Calculated properties

We ran ωB97M-V//ωB97X-D3(BJ) on gaseous CoCp(vtms) (name: (cyclopentadienyl)(vinyltrimethylsilane)cobalt) (remark: not checked against measurements; spin-contaminated) and found that its vertical electron affinity is 0.37 eV.

When gaseous Mn(SiH3)(CO)4 (name: tetracarbonyl(silyl)manganese) is calculated with r2SCAN-D4//ωB97X-D3(BJ) (remark: not checked against measurements; the double hybrid and the other functionals disagree), the vertical electron affinity is 2.45 eV.

When gaseous AuF3 (name: gold trifluoride) is calculated with B2GP-PLYP-D3(BJ)//ωB97X-D3(BJ) (remark: not checked against measurements), the vertical electron affinity is 4.01 eV, the adiabatic EA is 4.44 eV and the negative-ion vertical detachment energy is 4.96 eV.

We ran ωB97M-V//ωB97X-D3(BJ) on gaseous CoCp(py) (name: (cyclopentadienyl)(pyridine)cobalt) (remark: not checked against measurements; spin-contaminated) and found that its vertical electron affinity is 0.25 eV, its adiabatic EA is 0.63 eV and its negative-ion vertical detachment energy is 0.74 eV.